Crystal; Space group; Functional; Result
CuIn3P2Se2; P-4m2; r2SCAN; B0 65 GPa
CaTl2SnSe4; I-42m; PBEsol; electron effective mass 0.36 m_e
NbSnK2O6; Fm-3m; MACE-MPA-0 (machine-learned potential); lowest Γ-point phonon frequency excluding acoustic modes (imaginary reported as negative) 125.1 cm-1
RhFeZr2; P4/mmm; PBEsol; lowest Γ-point phonon frequency excluding acoustic modes (imaginary reported as negative) 101.1 cm-1